First-principles data

Within PBEsol+SOC, CoNiSi (space group Pnma) is found to have an electronic density of states near the Fermi level (within about 0.4 eV) of 0.791 states/eV per atom.

A neutral sulfur-site vacancy (VS) (site 3 of 5) in trigonal Pt3S5Se5Ti2 (space group P3m1, trigonal) (45-atom cell) was studied in GFN1-xTB (tight binding), where its electronic density of states near the Fermi level (within about 0.4 eV) equals 0.931 states/eV per atom.